Crystal; Space group; System; Theory; Lowest zone-center optical phonon frequency (negative if imaginary) [cm⁻¹]
Ba2TaSnO6; P4/mmm; at 8 GPa; DFT (PBEsol); -67.86